Simulation summary

SevenNet-l3i5 (machine-learned potential) gives Ba3In2O5F2 (space group I4/mmm) a volume of 17 Å³/atom.